Within PBE+SOC, ordered Ba0.75Sr0.25FCl in I4mm, No. 107 (remark: doubtful: it includes the strain energy of another functional's geometry) is found to have an E_mix (ref. BaFCl and SrFCl, both P4/nmm) of 8.106 meV/atom.